Q: What does HSE06 give for In<sub>i</sub><sup>0</sup> in rhombohedral Al<sub>4</sub>InAs<sub>4</sub>Sb (space group R3m, No. 160) (40-atom host supercell, chemical potentials taken from the elemental phases) (remark: doubtful: it includes the strain energy of another functional's geometry)?
A: The formation energy is 3.55 eV.

Q: What does r²SCAN+rVV10 give for Cu<sub>i</sub><sup>0</sup> in rhombohedral PbBrI (space group R-3m, No. 166) (24-atom host supercell, chemical potentials taken from the elemental phases)?
A: The formation energy is 2.19 eV.